First-principles data

A Ga atom (bonded to 5 O; 2.99 Å from the defect) at interstitial H (charge -1; as H on metal; nearest metals Ga at 1.6 Å, In at 2.1 Å, Ga at 3.0 Å, Ga at 3.0 Å and Ga at 3.3 Å) in amorphous In-Ga oxide (In:Ga = 1:5) was studied in r2SCAN meta-GGA (remark: such values missed their lab check; a learned potential made the glass; usually not the lowest form at this charge), where its nuclear quadrupole coupling constant C_Q of ⁷¹Ga equals 12.2 MHz and its asymmetry parameter of the nuclear quadrupole interaction equals 0.37.